Calculations on F-substituted a-HfO2 (initially bare, 5.0 O nm⁻² replaced, 2 F for each) (1.20 nm² surface cell) with r2SCAN+rVV10 (remark: a rebuilt layer, which a real surface needn't reach; from a provisional projection; one patch of a glass that a learned potential made) yield a mean ICOHP of the intact back bonds to O before the modification (surface Hf bonded to 2 F of the added atoms) of -4.47 eV and a mean ICOHP of the intact back bonds to O after the modification (surface Hf bonded to 2 F of the added atoms) of -4.63 eV.